Compound  Space group  System  Theory  Result  expt.
tetragonal palladium oxide  P42/mmc  -  hybrid DFT (HSE06)  theoretical minimum vertical gap between the valence and conduction bands 0.97 eV; density 8.21 g cm⁻³  band gap 0.8 eV, density 8.2 g/cm³
Rh5AuC4  P-3m1  -  DFT (r2SCAN)  formation energy per atom 0.6 eV/atom  -
LiMn4O8  Cm  -  r2SCAN+U  net spin moment 0.0 μB per atom  -
NiFe2SiO6  P-1  -  r2SCAN+U  formation energy ΔEcp relative to the most competing phases 49 meV atom⁻¹  -
PdAgGa2  P21  -  DFT (r2SCAN)  mean atomic volume 16 A^3/atom  -
Sr3SiO5  P4/ncc  (211) surface  DFT (r2SCAN)  surface energy 1.2 J m-2  -
Ta3WMn4  Im-3m  -  DFT (r2SCAN)  density 14.16 g cm⁻³; formation energy ΔEcp relative to the most competing phases 74 meV atom⁻¹; cohesive energy Ec 5.62 eV/atom; total DOS at the Fermi energy 0.31 per eV per atom  -
Cu2Ge2MoTe5  P-1  -  r2SCAN+rVV10  mean atomic volume 26 A^3/atom  -